Calculated properties

| formula | case | theory | remark | ¹¹⁵In quadrupolar coupling constant C_Q [MHz] | quadrupolar asymmetry parameter ηQ |
|---|---|---|---|---|---|
| InGaZnO4 with an amorphous structure | In atom (bonded to 4 O; 2.61 Å from the defect) at interstitial H (charge +1; as a hydroxyl; nearest metals In at 2.4 Å, Zn at 2.5 Å, Zn at 2.6 Å, In at 2.6 Å and Ga at 2.7 Å) | r²SCAN | such values missed their lab check, which had only other elements; a learned potential made the glass | -175 | 0.82 |